DFT results

crystal & symmetry & method & high-frequency dielectric constant ε$_{∞}$ (r2SCAN) & observed \\
\hline
Ba$_{3}$Tm$_{4}$O$_{9}$ & R32 & r2SCAN & 3.92 & - \\
calcium metatantalate & Pnma & r2SCAN & 4.54 & - \\
Cs$_{2}$SiSe$_{4}$ & C2/m & r2SCAN & 4.07 & - \\
Cd3ZnSe4 & P-43m & r2SCAN & 6.53 & - \\
delta-strontium metasilicate & - & r2SCAN & 2.73 & - \\
BaMg$_{2}$(AsO$_{4}$)$_{2}$ & R$\bar{3}$ & r2SCAN & 2.99 & - \\
orthorhombic strontium tin oxide & Pnma & r2SCAN & 3.98 & - \\
chalcopyrite CGSe & - & r2SCAN & 9.49 & electronic permittivity 7.3 (298 K, from refractive index squared) \\